LaLuO3 (Pnma) (temperature: 600) was studied in Boltzmann equation in the hybrid HSE06, where its mean relative phonon linewidth at 600 K (BTE, HSE06) equals 12.07 %.